With SevenNet-0 (machine-learned potential), we obtain for CaZnO2 (space group R-3m) (R-3m order with 38% unlike pairs) an energy relative to the R-3m order with 25% unlike pairs of -3.001 meV/atom.
Calculations on ordered Sc$_{0.5}$Al$_{0.5}$N (space group R-3m) (R-3m site ordering, fraction of unlike pairs = 12%) with DFT-r2SCAN yield an energy relative to the R-3m order with 25% unlike pairs of 3.505 meV/atom.
With revTPSS, we obtain for ordered Mg$_{0.5}$Zn$_{0.5}$O (space group R-3m) (R-3m site ordering, fraction of unlike pairs = 12%) (remark: doubtful: it includes the strain energy of another functional's geometry) an energy relative to the R-3m order with 25% unlike pairs of 0.796 meV/atom.